Computed values

amorphous SiO2 with 4.1 OH/nm², tetrakis(dimethylamido)hafnium adsorbed on a full inhibitor layer of dichlorodimethylsilane (bound by SiMe2Cl2 + H* → SiC2H6Cl* + HCl; 2.8 per nm²), 1.45 nm² supercell by optB88-vdW//r2SCAN+rVV10 (remark: not checked against measurements; one patch of a glass that a learned potential made; the slab has a lower form) → molecular ΔE_ads (negative for binding) -0.93 eV
β-Si3N4(0001) with 6.0 OH and 6.0 NH per nm², tricarbonyl(trimethylenemethane)ruthenium adsorbed on a full inhibitor layer of (dimethylamino)trimethylsilane (bound by SiMe3(NMe2) + H* → SiC3H9* + C2H7N; 2.0 per nm²), less one molecule per cell,, 1.50 nm² cell by rev-vdW-DF2//r2SCAN+rVV10 (remark: not checked against measurements; the slab has a lower form) → molecular ΔE_ads (negative for binding) -0.57 eV
amorphous HfO2 with 6.7 OH/nm², HCOOH adsorbed, 1.19 nm² supercell by ωB97M-V//r2SCAN+rVV10 (remark: not checked against measurements; one patch of a glass that a learned potential made) → molecular ΔE_ads (negative for binding) -1.19 eV
OH-covered Cu2O(100) (5.6 bridging OH per nm²), a model for native Cu oxide, H2O adsorbed on a full inhibitor layer of acetic acid (bound by AcOH + OH* → C2H3O2* + H2O; 5.6 per nm²), 1.43 nm² supercell by rev-vdW-DF2//r2SCAN+rVV10 (remark: r2SCAN+rVV10 missed its lab check on layers' densities and losses; the reference surface relaxed to a lower form) → molecular ΔE_ads (negative for binding) -0.32 eV